Computed values

Within harmonic transition-state theory on r²SCAN+rVV10//rev-vdW-DF2, the reaction PF2O* → PF2* + O* on Pt(111) (remark: the same calculation in rev-vdW-DF2 missed its lab check on barriers) is found to have a log10 k_fwd (s⁻¹) at 200 °C of -10.3, a log10 k_fwd (s⁻¹) at 300 °C of -6.3, a log10 k_fwd (s⁻¹) at 400 °C of -3.4 and a log10 of the backward rate constant in site⁻¹ s⁻¹ at 300 °C and unit coverages of 0.2. A surface Ga atom (bonded to F and 3 N; 1.7 Å below the surface's top heavy atom; one of 3 alike) of GaN(0001) with 75% F coverage relative to the top-layer Ga sites was studied in r²SCAN ΔSCF on r²SCAN+rVV10 geometries (remark: its lab check passed, but had no case like this; the slab has an unscreened polarization field), where its Ga 2p3/2 XPS shift due to final-state effects, measured from the substrate's own peak equals 0.48 eV.